niobium trialuminide (space group I4/mmm), helium interstitial migration, slowest axis ∥ [001] by r2SCAN+rVV10 + harmonic transition-state theory on rescaled r2SCAN geometries and vibrations (remark: not checked against measurements; one hop wasn't confirmed by a DFT saddle, so a barrier may be higher; most of the impurity would be trapped at vacancies, so a measured diffusivity would be lower) -> base-10 logarithm of the diffusivity D (m²/s) at 100 °C -23.5, base-10 logarithm of the diffusivity D (m²/s) at 400 °C -15.4, base-10 logarithm of the diffusivity D (m²/s) at 800 °C -11.7, apparent activation energy of the diffusion coefficient at 400 °C 1.34 eV, log10 D_0 (D_0 in m²/s, T = 400 °C) -5.4
one additional O atom incorporated in an amorphous Cu50Ta50 matrix, averaged over cells, tunneling neglected by RPBE + harmonic transition-state theory on rescaled r2SCAN geometries and vibrations (remark: not checked against measurements; the glass itself settled at a site, which makes this unsure; a most stable site has a host atom moved to another place, and a lower one may have been missed; for H in metallic glasses such barriers are mostly above the measured ones; a learned potential made the glass; may be off by several orders of magnitude) -> lg(D/(m²·s⁻¹)) at 25 °C -35.9, lg(D/(m²·s⁻¹)) at 100 °C -30.0, lg(D/(m²·s⁻¹)) at 400 °C -19.6
titanium trialuminide (space group I4/mmm), helium interstitial migration, slowest axis ∥ [001] by RPBE + harmonic transition-state theory on rescaled r2SCAN geometries and vibrations (remark: not checked against measurements; most of the impurity would be trapped at vacancies, so a measured diffusivity would be lower) -> base-10 logarithm of the diffusivity D (m²/s) at 100 °C -16.7, base-10 logarithm of the diffusivity D (m²/s) at 400 °C -11.5, base-10 logarithm of the diffusivity D (m²/s) at 800 °C -9.0, apparent activation energy of the diffusion coefficient at 400 °C 0.88 eV, log10 D_0 (D_0 in m²/s, T = 400 °C) -4.9
one additional F atom incorporated in an amorphous Ru37Ta37N26 matrix, averaged over cells, tunneling neglected by RPBE + harmonic transition-state theory on rescaled r2SCAN geometries and vibrations (remark: not checked against measurements; mostly host atoms move at a saddle, so the prefactor is poor; a most stable site has a host atom moved to another place, and a lower one may have been missed; for H in metallic glasses such barriers are mostly above the measured ones; a learned potential made the glass; may be off by several orders of magnitude) -> lg(D/(m²·s⁻¹)) at 25 °C -52.3, lg(D/(m²·s⁻¹)) at 100 °C -43.1, lg(D/(m²·s⁻¹)) at 400 °C -26.9
titanium diboride (space group P6/mmm), carbon interstitial migration, along the fastest diffusion direction, in the (001) plane by RPBE + harmonic transition-state theory on rescaled r2SCAN geometries and vibrations (remark: not checked against measurements; one hop wasn't confirmed by a DFT saddle, so a barrier may be higher; most of the impurity would be trapped at vacancies, so a measured diffusivity would be lower; reaching this path from the most stable site may cost more) -> base-10 logarithm of the diffusivity D (m²/s) at 100 °C -8.5, base-10 logarithm of the diffusivity D (m²/s) at 400 °C -8.2, base-10 logarithm of the diffusivity D (m²/s) at 800 °C -8.0, apparent activation energy of the diffusion coefficient at 400 °C 0.06 eV, log10 D_0 (D_0 in m²/s, T = 400 °C) -7.8
zirconium disilicide (space group Cmcm), oxygen interstitial migration, parallel to [100], where diffusion is fastest by PBEsol + harmonic transition-state theory on rescaled r2SCAN geometries and vibrations (remark: not checked against measurements; an unconverged hop may be higher; most of the impurity would be trapped at vacancies, so a measured diffusivity would be lower) -> base-10 logarithm of the diffusivity D (m²/s) at 100 °C -14.6, base-10 logarithm of the diffusivity D (m²/s) at 400 °C -10.9, base-10 logarithm of the diffusivity D (m²/s) at 800 °C -9.1, apparent activation energy of the diffusion coefficient at 400 °C 0.62 eV, log10 D_0 (D_0 in m²/s, T = 400 °C) -6.2
TiAlN2 (space group I41/amd), I migration by the interstitial mechanism, at rest I takes a site of N and pushes that atom out, in the slowest direction, along [001] by r2SCAN+rVV10 + harmonic transition-state theory on rescaled r2SCAN geometries and vibrations (remark: not checked against measurements; the small cell strains the interstitial, raising its energy; the small cell strains the saddle, raising its energy; one saddle of the network is mostly a move of host atoms, with an assumed prefactor; a lower path may have been missed; most of the impurity would be trapped at vacancies, so a measured diffusivity would be lower; reaching this path from the most stable site may cost more) -> base-10 logarithm of the diffusivity D (m²/s) at 100 °C -64.5, base-10 logarithm of the diffusivity D (m²/s) at 400 °C -38.7, base-10 logarithm of the diffusivity D (m²/s) at 800 °C -26.8, apparent activation energy of the diffusion coefficient at 400 °C 4.28 eV, log10 D_0 (D_0 in m²/s, T = 400 °C) -6.7
vanadium mononitride (space group P-6m2), chlorine interstitial migration, resting configuration: Cl substituting for N, displaced N atom pushed off its site, minimum-diffusivity direction within the (001) plane by r2SCAN+rVV10 + harmonic transition-state theory on rescaled r2SCAN geometries and vibrations (remark: not checked against measurements; the lowest interstitial has a host atom off its site, which may take a high barrier to reach; in the undisturbed crystal it would dissolve less, bind to vacancies much more strongly and perhaps move faster; the small cell strains the interstitial, raising its energy; the small cell strains the saddle, raising its energy; one saddle of the network is mostly a move of host atoms, with an assumed prefactor; a lower path may have been missed; most of the impurity would be trapped at vacancies, so a measured diffusivity would be lower) -> base-10 logarithm of the diffusivity D (m²/s) at 100 °C -77.2, base-10 logarithm of the diffusivity D (m²/s) at 400 °C -45.7, base-10 logarithm of the diffusivity D (m²/s) at 800 °C -31.1, apparent activation energy of the diffusion coefficient at 400 °C 5.23 eV, log10 D_0 (D_0 in m²/s, T = 400 °C) -6.6
rhodium silicide (space group Pnma), chlorine interstitial migration, Cl on the Si site with that atom kicked out in the ground state, along the fastest diffusion direction, [010] by RPBE + harmonic transition-state theory on rescaled r2SCAN geometries and vibrations (remark: not checked against measurements; the small cell strains the saddle, raising its energy; the barrier for three-dimensional diffusion is at rougher settings; one hop wasn't confirmed by a DFT saddle, so a barrier may be higher; most of the impurity would be trapped at vacancies, so a measured diffusivity would be lower) -> base-10 logarithm of the diffusivity D (m²/s) at 100 °C -20.5, base-10 logarithm of the diffusivity D (m²/s) at 400 °C -14.2, base-10 logarithm of the diffusivity D (m²/s) at 800 °C -11.3, apparent activation energy of the diffusion coefficient at 400 °C 1.04 eV, log10 D_0 (D_0 in m²/s, T = 400 °C) -6.5
tantalum disilicide (space group P6222), sulfur interstitial migration, resting configuration: S substituting for Si, displaced Si atom pushed off its site, minimum-diffusivity direction within the (001) plane by RPBE + harmonic transition-state theory on rescaled r2SCAN geometries and vibrations (remark: not checked against measurements; one saddle of the network is mostly a move of host atoms, with an assumed prefactor; most of the impurity would be trapped at vacancies, so a measured diffusivity would be lower; reaching this path from the most stable site may cost more) -> base-10 logarithm of the diffusivity D (m²/s) at 100 °C -15.5, base-10 logarithm of the diffusivity D (m²/s) at 400 °C -11.9, base-10 logarithm of the diffusivity D (m²/s) at 800 °C -10.2, apparent activation energy of the diffusion coefficient at 400 °C 0.60 eV, log10 D_0 (D_0 in m²/s, T = 400 °C) -7.4
TaN (space group P-62m), I migration by the interstitial mechanism, at rest I takes a site of N and pushes that atom out, in the fastest direction, along [001] by r2SCAN + harmonic transition-state theory (remark: not checked against measurements; the small cell strains the interstitial, raising its energy; the small cell strains the saddle, raising its energy; one saddle of the network is mostly a move of host atoms, with an assumed prefactor; a lower path may have been missed; most of the impurity would be trapped at vacancies, so a measured diffusivity would be lower) -> base-10 logarithm of the diffusivity D (m²/s) at 100 °C -60.4, base-10 logarithm of the diffusivity D (m²/s) at 400 °C -36.6, base-10 logarithm of the diffusivity D (m²/s) at 800 °C -25.6, apparent activation energy of the diffusion coefficient at 400 °C 3.95 eV, log10 D_0 (D_0 in m²/s, T = 400 °C) -7.1